rhombohedral NaDyTe2 [R-3m]; HSE06 (remark: 4f levels left out); calculated min. direct gap: 2.98 eV; calculated SOC-corrected band gap: 1.46 eV; calculated minimum vertical band gap in the presence of SOC: 2.63 eV
Y3Co2Ni [P4/mmm]; r2SCAN; EFG V_zz (Co): 0.71 ×10²¹ V/m²; electric field gradient asymmetry η at the cobalt nucleus: 0.00; absolute value of the nuclear quadrupole coupling constant of cobalt: 7.17 MHz; highest Co NQR frequency: 1.54 MHz
orthorhombic TaNi2TeSe [Pnma]; r2SCAN+rVV10; bare intraband plasma frequency ħω_p: 2.83 eV; minimum unscreened ħω_p over polarizations: 0.59 eV; lowest plasmon energy: 19.54 eV; solar energy absorption of an opaque layer: 54 %; visible light transmittance of a 10 nm film: 31 %; bandwidth of hyperbolic dispersion: 0.13 eV
tetragonal Y5Fe2Ag [I4/mcm]; r2SCAN; first-neighbor distance r(Fe–Fe): 2.29 Å; nearest-neighbour bond length d(Y–Fe): 2.99 Å; nearest-neighbour bond length d(Y–Ag): 3.18 Å
ZrCrPt14 [P4/mmm]; r2SCAN; magnetic moment per atom: 0.00 Bohr magnetons per atom
rhombohedral LiPaNSe [R-3m]; HSE06 (remark: HSE06's gap comes out well under the semilocal one, so its electrons may have settled in another state); calculated energy gap: 0.24 eV
Ca5MnS6 [C2/m]; r2SCAN; nearest-neighbour bond length d(Mn–S): 2.71 Å; nearest-neighbour bond length d(Ca–S): 2.80 Å
Rh3Ir7 [C2/m]; r2SCAN; interband ε_2 at 0.5 eV: 121; interband ε_2 at 0.75 eV: 70; interband ε_2 at 1 eV: 51; interband ε_2 at 1.25 eV: 43; interband ε_2 at 1.5 eV: 40; interband ε_2 at 2 eV: 38
Na4Mn2O5 [Fddd]; r2SCAN+U; electron effective mass m*: 2.30 m_e
triclinic In2TaBr6 [P-1]; r2SCAN+rVV10 shifted to the HSE06 gap; index of refraction at 589 nm along a principal axis tilted 7° from a: 2.21; principal refractive index at 589 nm (axis inclined 13° to c): 2.43; index of refraction at 589 nm along a principal axis tilted 40° from b: 2.45
Ca3Co2O7 [Cmc21]; r2SCAN+U; EFG V_zz (Co): -12.5 ×10²¹ V/m²; electric field gradient asymmetry η at the cobalt nucleus: 0.46; absolute value of the nuclear quadrupole coupling constant of cobalt: 126 MHz; highest Co NQR frequency: 26.5 MHz
orthorhombic NaYbSiO4 [Pnma]; r2SCAN; Yb 5d orbital occupancy per atom: 1.2; occupied Yb 5d band center relative to the valence band maximum: -3.15 eV; Yb 4f orbital occupancy per atom: 13; occupied Yb 4f band center relative to the valence band maximum: -1.36 eV; Si 3p orbital occupancy per atom: 0.9; occupied Si 3p band center relative to the valence band maximum: -4.09 eV